{"formula": "Si3N4 (amorphous)", "case": "one H2 molecule, site of lowest insertion energy in one supercell, nearest atom of the unperturbed glass 2.47 Å from its center, tightest contact H–Si 2.44 Å, thermal motion neglected", "xc": "r2SCAN+rVV10", "remark": "a learned potential made the glass; for the intact gas, which may also react with the glass", "highest harmonic frequency of the guest (host atoms fixed) [1/cm]": 4280, "2nd highest harmonic vibrational wavenumber of the guest in the rigid glass [1/cm]": 590, "3rd highest harmonic frequency of the guest (host atoms fixed) [1/cm]": 540, "4th highest harmonic normal-mode frequency of the gas species with the glass network fixed [1/cm]": 520, "5th highest harmonic normal-mode frequency of the gas species with the glass network fixed [1/cm]": 240, "6th highest harmonic normal-mode frequency of the gas species with the glass network fixed [1/cm]": 180}
{"formula": "a-SiO2 with a surface OH coverage of 4.1 per nm²", "case": "reaction O-H* + Hf(NEtMe)4 → O-Hf(NEtMe)3* + HNEtMe (Hf(NEtMe)4 = tetrakis(ethylmethylamido)hafnium) at a full inhibitor layer of trimethoxy(propyl)silane (bound by Si(nPr)(OMe)3 + H* → SiC5H13O2* + CH4O; 2.8 per nm²), less one molecule per cell,, 1.45 nm² surface unit cell, gas-phase pressure of 10 Pa", "xc": "transition-state theory on optB88-vdW//r2SCAN+rVV10", "remark": "not checked against measurements; crowded by its periodic images; from a constrained structure, not a true saddle; one patch of a glass that a learned potential made; the slab has a lower form; with estimated vibrations", "log10 of the net turnover frequency in s⁻¹ at 150 °C, neglecting competing reactions": 4.1, "log10 of the net turnover frequency in s⁻¹ at 250 °C, neglecting competing reactions": 4.0, "log10 of the net turnover frequency in s⁻¹ at 350 °C, neglecting competing reactions": 2.9}
{"formula": "second transition state in the aqueous oxidation of the Ge-Si bond of Ge(OH)2F-SiH3 (a cluster model of SiGe) by peracetic acid", "case": "3 further explicit waters, etchant at 1 mol/L, multistep oxidation; at this point: Si-O forms, Ge-Si breaks, O-O breaks and H transfer", "xc": "ωB97M-V/SMD//B3LYP-D4", "bond order (Wiberg) of the Ge–Si linkage to the departing fragment": 0.91, "central Ge atomic charge (IAO) [e]": 1.36, "q_IAO(leaving Si) [e]": 0.49}
{"formula": "gas-phase dissociative ionization e⁻ + ReO3(OMe) → ReO2(OMe)⁺ + O + 2 e⁻", "xc": "PBE0-D3(BJ)//ωB97X-D3(BJ)", "remark": "not checked against measurements", "thermochemical onset at 0 K [eV]": 14.82}
{"formula": "CH2C(a) → CH2(a) + C(a), Mo3Si(110), Si termination", "xc": "optB88-vdW//rev-vdW-DF2", "remark": "the same calculation in rev-vdW-DF2 missed its lab check", "forward activation barrier from the adsorbed reactant [eV]": 1.80}
{"formula": "Ge", "sg": "Fd-3m", "case": "in shear on (110) along [1-10], other stresses relaxed", "xc": "DFT-r2SCAN", "separation of the neighboring germanium atoms pulled apart most when sheared to 0% strain [Å]": 2.460, "separation of the neighboring germanium atoms pulled apart most when sheared to 1.4% strain [Å]": 2.460, "separation of the neighboring germanium atoms pulled apart most when sheared to 3.5% strain [Å]": 2.461, "separation of the neighboring germanium atoms pulled apart most when sheared to 7% strain [Å]": 2.463, "separation of the neighboring germanium atoms pulled apart most when sheared to 10.5% strain [Å]": 2.467, "separation of the neighboring germanium atoms pulled apart most when sheared to 14% strain [Å]": 2.472}
{"formula": "gas-phase dissociation Ir(MeCp)(C2H4)2 → Ir(C2H4)2 + MeCp", "xc": "r2SCAN-D4//ωB97X-D3(BJ)", "remark": "not checked against measurements", "0 K bond dissociation energy [eV]": 3.55}
{"formula": "non-crystalline In–Ga–Zn oxide with [In]:[Ga]:[Zn] = 5:1:6", "case": "O atom (bonded to 4 Zn; 3.41 Å from the defect) at an O vacancy (charge +2; the missing O was bonded to 2 In and 2 Zn; nearest metals Zn at 2.0 Å, Zn at 2.4 Å, In at 2.4 Å, In at 2.7 Å and Zn at 3.0 Å)", "xc": "HSE06 on r2SCAN geometries", "remark": "such values missed their lab check; a learned potential made the glass", "NQCC C_Q for ¹⁷O [MHz]": 1.51}